DFT (r2SCAN) run on Al1 Au1 Zn1 (F-43m, No. 216) finished: lowest principal plasma energy = 8.78 eV, flat-surface solar absorptance = 16 %, Q_LSP (−ε′/ε″) at 633 nm = 4.11, optical reflectance for 633 nm light = 90 %, light transmittance τ_v of a layer of thickness 10 nm under daylight illumination = 47 %, reflectance difference between polarizations at 633 nm = 0 points
DFT (r2SCAN) run on B3 Ba4 Li1 N6 (R3m, No. 160) finished: formation enthalpy = -1.2 eV atom⁻¹
DFT (r2SCAN) run on Ba3O2(O2) (I4/mmm) finished: effective mass of electrons = 0.65 m_e
r2SCAN+rVV10 run on As1 Ba1 Cu1 (P63/mmc, No. 194) finished: theoretical band-gap energy = 0.0 eV
DFT (r2SCAN) run on La2 Mg1 O4 (I4/mmm, No. 139) finished: static relative permittivity = 46
DFT (r2SCAN) run on H3 Ir1 Li4 (P-3m1, No. 164) finished: formation enthalpy = -0.4 eV atom⁻¹
PBEsol, harmonic run on H3 Hf1 V1 (P4/nmm, No. 129), element: H finished: PBEsol rms displacement of H along one axis at 298 K = 0.130 Å
DFT (r2SCAN) run on yavapaiite-type BaGe(PO4)2 (C2/m) finished: r2SCAN-BTE phonon thermal conductivity at 300 K, maximised over all directions = 5.15 W m-1 K-1, r2SCAN BTE mean free path Λ_50 at 50% thermal conductivity accumulation at 300 K = 7.2 nm, r2SCAN-BTE orientationally averaged lattice thermal conductivity at 300 K in the isotopically pure limit = 3.50 W m-1 K-1, four-phonon (4ph) share of scattering among the phonons responsible for heat transport at 300 K from the Peierls–Boltzmann equation in r2SCAN = 17 %